DFT results

Calculations on HfZr2Si2 (space group No. 156) with MS1 yield a computed E_g of 0.0 eV.

Calculations on NiCuAg (space group No. 74) (P = 4.5 GPa) with r²SCAN yield a lattice parameter along the a axis of 4.787 Å, a b of 4.714 Å, a lattice parameter c of 6.758 Å, a crystal density of 10.02 g/cm3, a ⟨d_NN⟩ of 2.504 Å and a ⟨d_NN⟩ (Ag site, 16-fold coordination) of 2.822 Å.